{"formula": "bare Mo(110)", "case": "surface Mo atom (bonded to H and 10 Mo, and to 2 C and Ru of the adsorbate; 0.1 Å above the adsorbate-free surface's top heavy atom) beside intact adsorbed (benzene)(1,3-cyclohexadiene)ruthenium, coverage 0.89 per nm²", "xc": "RPBE ΔSCF on r2SCAN+rVV10 geometries", "remark": "its lab check passed, but had no case like this; partly dissociated, with a bond stretched by over 18%", "core-level Mo 3d5/2 binding energy (from the Fermi level, calibrated to one measured line) [eV]": 228.04, "core-level Mo 3d5/2 binding-energy shift (relative to the substrate's own line) [eV]": 0.14}